Compound, Case, Method, Remark, Result
P63mc phase of ZnO incorporating 1.2×10²¹ Br atoms per cm³ in place of 2.78% of its O atoms, "non-SOC calculation, ordered array of neutral impurities, host at its undoped r2SCAN lattice constants", HSE06 on r2SCAN geometries, not checked against measurements, "Fermi velocity relative to that of the undoped band, corrected for supercell zone folding 1.03; Bloch spectral weight of the unfolded band at the Fermi level E_F 96 %; contribution of bromine orbitals to the band on the Fermi surface (FS) 1.2 %; host band weight on the substitution site before doping (at the Fermi surface) 1.5 %"
"As-doped 2H-MoSe2 (P63/mmc, 6.25% of Se sites substituted, 2.0×10²¹ cm⁻³)", "layered bulk, periodic dopants (q = 0), undoped r2SCAN+rVV10 cell, w/o SOC", HSE06 on r2SCAN+rVV10 geometries, not checked against measurements, "Fermi velocity relative to that of the undoped band, corrected for supercell zone folding 1; Bloch spectral weight of the unfolded band at the Fermi level E_F 83 %; contribution of arsenic orbitals to the band on the Fermi surface (FS) 3.1 %; host band weight on the substitution site before doping (at the Fermi surface) 1.7 %"
3C-SiC (F-43m) with Sb on 6.25% of the Si sites (3.0×10²¹ cm⁻³), "periodic array of neutral dopants, at the undoped r2SCAN lattice, no spin-orbit coupling", r²SCAN, not checked against measurements, "Fermi velocity relative to that of the undoped band, corrected for supercell zone folding 0.99; Bloch spectral weight of the unfolded band at the Fermi level E_F 99 %; contribution of antimony orbitals to the band on the Fermi surface (FS) 14 %; host band weight on the substitution site before doping (at the Fermi surface) 4.7 %"
"Ta-doped 2H-WSe2 (P63/mmc, 12.5% of W sites substituted, 2.0×10²¹ cm⁻³)", "layered bulk, periodic dopants (q = 0), undoped r2SCAN+rVV10 cell, w/o SOC", HSE06 on r2SCAN+rVV10 geometries, not checked against measurements, "Fermi velocity relative to that of the undoped band, corrected for supercell zone folding 1.06; Bloch spectral weight of the unfolded band at the Fermi level E_F 84 %; contribution of tantalum orbitals to the band on the Fermi surface (FS) 12 %; host band weight on the substitution site before doping (at the Fermi surface) 9.4 %"
"Ga-doped 4H-SiC (P6₃mc, 1.0×10²¹ cm⁻³, 2.08% of Si sites substituted)", "neutral dopant in a periodic supercell, hexagonal site with 4 C neighbors, undoped r2SCAN lattice parameters, 3m site symmetry, without SOC", HSE06 on r2SCAN geometries, "not checked against measurements; another form is close in energy, and other methods may prefer it", "Fermi velocity relative to that of the undoped band, corrected for supercell zone folding 0.95; Bloch spectral weight of the unfolded band at the Fermi level E_F 83 %; contribution of gallium orbitals to the band on the Fermi surface (FS) 4.0 %; host band weight on the substitution site before doping (at the Fermi surface) 0.5 %"
"cubic SiC (3C, F-43m) with 6.25% of the silicon atoms replaced by bismuth (3.0×10²¹ cm⁻³)", "non-SOC calculation, ordered array of neutral impurities, host at its undoped r2SCAN lattice constants", HSE06 on r2SCAN geometries, not checked against measurements, "Fermi velocity relative to that of the undoped band, corrected for supercell zone folding 0.99; Bloch spectral weight of the unfolded band at the Fermi level E_F 96 %; contribution of bismuth orbitals to the band on the Fermi surface (FS) 10 %; host band weight on the substitution site before doping (at the Fermi surface) 4.7 %"
SiGe (F-43m) at a substitutional Al doping level of 8.7×10²⁰ cm⁻³ (Si-site dopant fraction x = 3.7%), "ordered alloy, periodically repeated neutral dopants, lattice constants fixed at the undoped r2SCAN values, no SOC", r²SCAN, not checked against measurements, "Fermi velocity relative to that of the undoped band, corrected for supercell zone folding 0.98; Bloch spectral weight of the unfolded band at the Fermi level E_F 91 %; contribution of aluminum orbitals to the band on the Fermi surface (FS) 3.3 %; host band weight on the substitution site before doping (at the Fermi surface) 1.5 %"
"SiGe:Bi (F-43m, [Bi] = 1.5×10²¹ cm⁻³, 6.25% of the Si sublattice)", "ordered alloy, periodically repeated neutral dopants, lattice constants fixed at the undoped r2SCAN values, no SOC", TASK on r2SCAN geometries, not checked against measurements; the band is ill-defined at some k-points, "Fermi velocity relative to that of the undoped band, corrected for supercell zone folding 0.99; Bloch spectral weight of the unfolded band at the Fermi level E_F 76 %; contribution of bismuth orbitals to the band on the Fermi surface (FS) 11 %; host band weight on the substitution site before doping (at the Fermi surface) 3.0 %"